Calculated properties

orthorhombic ordered Mg₀.₅Cd₀.₅At₂ (P222₁, #17), superlattice with a 4 + 4 repeat
functional: PBEsol
average volume per atom: 43.0 A^3/atom

monoclinic Ti₂PdIrSiGe (Pm, #6), superlattice with a 1 + 1 repeat
functional: r2SCAN+rVV10
average volume per atom: 14.8 A^3/atom

MnCoRu4Sb2 (P4/mmm), 2 + 2 superlattice
functional: PET-OMat-S (machine-learned potential)
remark: not the ground state
average volume per atom: 15.0 A^3/atom

orthorhombic Ag₃Au₃Sn₂ (Pmm2, #25), superlattice with a 1 + 1 repeat
functional: r²SCAN
average volume per atom: 19.1 A^3/atom